DFT results

Calculations on H interstitial close to the Si(110)/SiO2 interface (3.0 Å from interface 2 on the amorphous SiO2 side, Fermi level at the Si VBM, H2 molecules as reference, 1 O neighbours (q = +1), 1 Si neighbours (q = -1)) with HISS (remark: one site in one model; its rebonding leaves an atom further out short of a bond; the H stays a proton, with its electrons on the stack's own atoms; not checked against measurements) yield an E_f (q = 0) of 1.96 eV.
With optB88-vdW//rev-vdW-DF2, we obtain for RuF adsorbed on Ru/Si-terminated CsCl-type RuSi(110) precovered with 4.1 F per nm² (0.97 nm² cell) (remark: the same calculation in rev-vdW-DF2 missed its lab check on clean surfaces) a formation energy (reference species: Ru(s), HF(g), H2(g)) of 0.58 eV and an E_ads − E_ads(clean surface), positive if weaker of -0.16 eV.
Calculations on CHCCH(O)CHCCH adsorbed on the Rh(100) surface with rev-vdW-DF2 (remark: this method missed its lab check) yield an energy of formation from CH4(g), H2O(g) and H2(g) of 5.75 eV.
With r2SCAN, we obtain for Si at the C site near the interface of nitrided SiO2 over 4H-SiC(11-20) (6.8 Å into the 4H-SiC from interface 2, at a site bonded to 4 Si, Fermi level at the VBM of 4H-SiC, against Si and graphite) (remark: one site in one model; not checked against measurements) an E_f (q = +2) of 4.58 eV, an E_f (q = +1) of 4.27 eV and an E_f (q = 0) of 4.34 eV.
Calculations on adsorbed SiCl3 on the Ni-terminated δ-phase Ni2Si(100) slab (lattice parameters b < a < c) with a preadsorbed PF3 coverage of 1.9 nm⁻² (slab cell with a surface area of 1.05 nm²) with rev-vdW-DF2 (remark: this method missed its lab check on clean surfaces) yield an energy of formation from HCl(g), SiH4(g) and H2(g) of -4.01 eV and an E_ads − E_ads(clean surface), positive if weaker of -0.05 eV.
With optB88-vdW//rev-vdW-DF2, we obtain for incoming O atom adsorbed on Mo(321) with 7.2 Cl per nm² already on the surface (slab cell with a surface area of 1.11 nm²) (remark: the same calculation in rev-vdW-DF2 missed its lab check on clean surfaces) a formation energy (reference species: H2O(g), H2(g)) of -1.37 eV and an E_ads − E_ads(clean surface), positive if weaker of 0.51 eV.
With HSE06, we obtain for interstitial O near the interface of amorphous HfO2 on amorphous InGaZn4O7 (0.5 Å into the amorphous InGaZn4O7 from interface 1, bonded to 2 O at charge +2, bonded to 2 Hf + 1 Zn at charge -2, Fermi level at the VBM of amorphous InGaZn4O7, against O2 molecules) (remark: one site in one model; its depth differs with its charge; not checked against measurements) an E_f (q = +2) of -1.56 eV and an E_f (q = +1) of 0.08 eV.
With rev-vdW-DF2, we obtain for SiHI2 on the Si-terminated (110) surface of Mo3Si precovered with 8.9 Cl/nm² (slab cell with a surface area of 1.35 nm²) (remark: this method missed its lab check on clean surfaces; the surface itself rearranges) an energy of formation from HI(g), SiH4(g) and H2(g) of -0.69 eV.